monoclinic copper indium gallium oxide (Cu3In2GaO6) [C2/m, no. 12] was studied in DFT (PBEsol), where its Debye characteristic temperature from elastic data equals 379.9 K.

BGa3P3Sb [P3m1] was studied in DFT (PBEsol), where its Debye characteristic temperature from elastic data equals 344.7 K.

Within PET-OMAD-S (machine-learned potential), MgV2S6 [C2/m] is found to have a Debye characteristic temperature from elastic data of 314.6 K.

Nb5Pb [Cmmm] was studied in DFT (PBEsol), where its Debye characteristic temperature from elastic data equals 294.2 K.

Within hybrid DFT (HSE06), tetragonal intermetallic BaSrCu [I4mm, no. 107] is found to have a Debye characteristic temperature from elastic data of 146.2 K.

orthorhombic zirconium aluminum boride (ZrAlB4) [Pmmm, no. 47] (1:1 superlattice) was studied in hybrid DFT (HSE06), where its Debye characteristic temperature from elastic data equals 887.1 K.

Within DFT (PBEsol), cubic barium zirconium lead oxide (Ba2ZrPbO6) [Fm-3m, no. 225] is found to have a Debye characteristic temperature from elastic data of 438.4 K.

MgSiO3 [R3c] was studied in DFT (r2SCAN), where its Debye characteristic temperature from elastic data equals 1023 K. When MgSiO3 (enstatite, Pbca) is measured, the Debye temperature is 731 K (from elastic constants, from room-temperature mean sound velocity).